DFT results

crystal, method, remark, distance to the nearest Mo atom (at its lowest site) [Å], height above the clean surface's outermost atom (at its lowest site) [Å], Bader charge (at its lowest site) [e], magnitude of its Hirshfeld spin moment (at its lowest site) [μB]
a single W adatom on Mo(110) with Ge in a quarter of its top layer, r²SCAN+rVV10, the added element's arrangement is assumed, 2.40, 1.34, -0.14, 0.00